First-principles data

At the r2SCAN shifted to the HSE06 gap level, the sodium copper gallium fluoride NaCuGaF6 (P-31c) shows an onset of direct absorption at 1 per μm of 4.50 eV, a calculated onset above band gap of 0.04 eV, an onset of direct absorption at 10 per μm of 7.75 eV, a direct absorption at 589 nm of 0.00 per μm and an efficiency of an ideal solar cell 0.5 μm thick by direct absorption of 0.0 %.